compound, theory, remark, solute segregation energy from the preferred site in bulk rhodium (negative for binding) [eV]
H transport along the Σ11 (113)/[1-10] symmetric tilt grain boundary in face-centred cubic Rh, RPBE, the same calculation in r2SCAN missed its lab check, -0.14